When GaCl2I (C2/m) is calculated with HSE06+D3, the calculated minimum direct band gap is 4.234 eV.
When Rb2TlInO4 (P2/m) (-1% biaxial strain in the (010) plane) is calculated with r2SCAN0, the calculated minimum direct band gap is 3.734 eV.